DFT results

Compound & Symmetry & Case & Functional & Mean density of states in a window of roughly ±0.2 eV centred on E$_{F}$ [states/eV per atom] & Spin polarisation near the Fermi level [%] & Maximum local spin moment [μB] \\
\hline
ScFeC2 & P4/nmm & (100) surface, 9.9 Å film & LDA & 0.594 & -34.94 & 2.277 \\